ωB97M-V/SMD//B3LYP-D4 with no outer waters gives aqueous [Ni(NCS)(H2O)5]⁺ (octahedral, triplet, ligand bound by 1 N; ligand, in any protonation state: thiocyanate) a Wiberg bond index (WBI) for Ni–N(ligand) of 0.26 and a WBI for the Ni–O_water bond of 0.15.